Crystal; Case; Theory; Remark; Ce character of the CBM [%]; Conduction band edge spin splitting (minority minus majority) [eV]
In₂O₃:Ce (Ia-3, [Ce] = 9.5×10²⁰ cm⁻³, 3.12% of In sites); dopants: neutral and periodic, site neighbors: 6 O, lattice: undoped r2SCAN, site symmetry: 2, SOC: off; DFT (r2SCAN); "not checked against measurements; another form is close in energy, and other methods may prefer it; dopant states pin the Fermi level, so the carrier count is an estimate"; 0.5; 0.001